Computed values

We ran PET-OMat-S (machine-learned potential) on Mn3CuAs2 (P4mm) (+2.4% uniaxial strain along [110]) and found that its energy difference ΔE with respect to the unstrained lattice is 3.866 meV/atom and its uniaxial normal stress (compression negative) is 3.586 GPa.
When a nanosheet of MoSSe (biaxially strained in plane by +6%) is calculated with Stillinger-Weber (force field), the energy difference ΔE with respect to the unstrained lattice is 73.69 meV/atom and the average in-plane stress (tensile positive) is 5.656 N/m.